DFT results

| Formula | System | Theory | Remark | Result |
|---|---|---|---|---|
| clean GaAs(110) surface | Hf atom (bonded to 4 N, and to As of the surface) of intact adsorbed Hf(NMe2)4, 0.74 nm⁻² coverage | PBEsol ΔSCF on r2SCAN+rVV10 geometries | its lab check passed, but had no case like this; its calibration, in a metal, may not carry over; less sure for a transition metal in a compound | BE(Hf 4f7/2) relative to E_vac of the surface prior to adsorption (single-line experimental calibration) 20.59 eV |
| reaction Ru(chd)(CO)3* → Ru(CO)3* + chd* on Ru(0001) precovered with 3.8 CO per nm² | 1.59 nm² cell, chd: 1,3-cyclohexadiene | r2SCAN+rVV10//rev-vdW-DF2 | the same calculation in rev-vdW-DF2 missed its lab check on clean surfaces' barriers; only an estimate, as no saddle converged; the clean surface's value is doubtful | change in transition-state energy from the clean surface, with both energies relative to the gas 0.07 eV |
| SnO2 (tetragonal, P42/mnm) with 3.12% Se occupancy of the O site (1.7×10²¹ cm⁻³) | periodic array of neutral dopants, undoped r2SCAN lattice, site symmetry m, no SOC | DFT-r2SCAN | not checked against measurements; another form is close in energy, and other methods may prefer it; other states lie between the host-like edges | calculated doped-supercell band gap (filled to empty bands, sampled k-points) 1.340 eV |
| AlBrI2 adsorbed on Al-terminated D023-ZrAl3(110) | - | RPBE//rev-vdW-DF2 | the same calculation in rev-vdW-DF2 missed its lab check; some starts fell apart, so it may be short-lived | ΔE_ads (negative for stable adsorption) -1.56 eV; formation energy referenced to solid Al and gas-phase HBr, HI and H2 -4.31 eV |